evGW@r2SCAN predicts that GeSi4 (I-4m2) (at 1.5 GPa) has a theoretical smallest direct gap of 1.124 eV.